At the PBEsol ΔSCF on r²SCAN geometries level, a Cl substitutional on Se neighboring a Li substitutional on Zn in zincblende ZnSe (charge 0, atom: Se with 3 Zn at 2.41 to 2.42 Å and 1 Li at 2.48 Å, 2.5 Å from the defect) (remark: such values missed their lab check, which had only other elements) shows a core-level Se 3d binding-energy shift (relative to the perfect crystal) of -0.39 eV.
At the PBEsol ΔSCF on r²SCAN geometries level, Cd on In's site next to Se on P's site in zinc-blende InP (F-43m) (charge 0, atom: Se with 3 In at 2.68 Å and 1 Cd at 2.77 Å, part of the defect) (remark: such values missed their lab check, which had only other elements; one k-point can split like atoms by about 0.3 eV) shows a core-level Se 3d binding-energy shift (relative to Se on P's site at charge +1) of -0.40 eV.
According to r²SCAN ΔSCF, Mg on Ga's site next to Se on As's site in zinc-blende GaAs (F-43m) (charge 0, atom: Se with 3 Ga at 2.52 to 2.53 Å and 1 Mg at 2.59 Å, part of the defect) (remark: such values missed their lab check, which had only other elements; one k-point can split like atoms by about 0.3 eV) has a core-level Se 3d binding-energy shift (relative to Se on As's site at charge +1) of -0.39 eV, an initial-state part of the Se 3d shift (relative to Se on As's site at charge +1) of -0.53 eV and a final-state (screening) part of the Se 3d shift (relative to Se on As's site at charge +1) of 0.14 eV.